Simulation summary

Compound; Case; Method; Remark; ε(+1/0) − E_VBM, InAs [eV]
In vacancy near the interface of HfO2 on In-terminated InAs(001); 3.5 Å into the InAs from interface 2, the lower cation-terminated (001) face of InAs against HfO2, at a site bonded to 4 As; HISS; "one site in one model; one charge is only metastable; the defect moves or rebonds away from this site; the same calculation in HSE06 missed its lab check"; 1.14